Calculated properties

crystal  space group  functional  result  expt.
BeCr6GeO12  R3c  r²SCAN+U  ρ 5.15 g cm⁻³; signed distance to the hull of all other phases (positive above) 58 meV atom⁻¹  -
WMnCsBr6  Pmma, orthorhombic  r²SCAN+U+rVV10  ρ 4.51 g cm⁻³; signed distance to the hull of all other phases (positive above) 52 meV atom⁻¹  -
CaLa3Co3C3  Imm2  r²SCAN  ρ 5.44 g cm⁻³; atomization energy per atom 5.23 eV per atom; density of states at the Fermi energy 0.45 per eV per atom  -
Nb2KRbO6  P4mm, tetragonal  r²SCAN  ρ 5.03 g cm⁻³; signed distance to the hull of all other phases (positive above) 17 meV atom⁻¹; atomization energy per atom 5.89 eV per atom  -
ScFe3O6  P-1, triclinic  r²SCAN+U  ρ 4.42 g cm⁻³; signed distance to the hull of all other phases (positive above) 57 meV atom⁻¹  -
CuCl2  Cc  r²SCAN  ρ 3.45 g cm⁻³; signed distance to the hull of all other phases (positive above) 36 meV atom⁻¹; atomization energy per atom 2.88 eV per atom  CuCl2 (C2/m): density = 3.386 g/cm³, cohesive energy = 2.85 eV per atom (heats of formation)
RuFeMn6  R-3m, rhombohedral  r²SCAN  ρ 7.52 g cm⁻³; signed distance to the hull of all other phases (positive above) 64 meV atom⁻¹; atomization energy per atom 3.80 eV per atom; density of states at the Fermi energy 0.76 per eV per atom  -
Bi2AuAg2K3  C2/m, monoclinic  r²SCAN+rVV10  ρ 6.42 g cm⁻³; signed distance to the hull of all other phases (positive above) 11 meV atom⁻¹; atomization energy per atom 2.60 eV per atom  -